Simulation summary

According to HSE06, BaSiTe3 [No. 2] has a conduction-band effective mass of 0.70 m₀.
According to AM05, YAgS2 [No. 141] has a conduction-band effective mass of 0.25 m₀.
At the r2SCAN level, ZnAg2SiSTe3 [No. 8] shows a conduction-band effective mass of 0.13 m₀.
At the PBEsol level, AgBa2O2F [No. 166] (remark: doubtful) shows a conduction-band effective mass of 0.94 m₀.
At the rev-vdW-DF2 level, PbH2CdO2Cl2 [No. 156] shows a conduction-band effective mass of 0.33 m₀.
At the TASK level, YGaO3 [R32] shows a conduction-band effective mass of 0.45 m₀.
At the r2SCAN level, LiNa3Cs4Se4 [No. 121] shows a conduction-band effective mass of 0.27 m₀.
At the SG4 level, half-Heusler ZrNiGe [F-43m] shows a conduction-band effective mass of 0.63 m₀.
At the MGGAC level, InSbO3 [No. 33] shows a conduction-band effective mass of 0.89 m₀.
According to r2SCAN+D3(BJ)-ATM, TiHf2O6 [No. 12] has a conduction-band effective mass of 1.85 m₀.
According to SG4, KGeSb [No. 160] (remark: doubtful) has a conduction-band effective mass of 0.25 m₀.
According to r2SCAN, VTaY2O8 [No. 119] has a conduction-band effective mass of 1.65 m₀.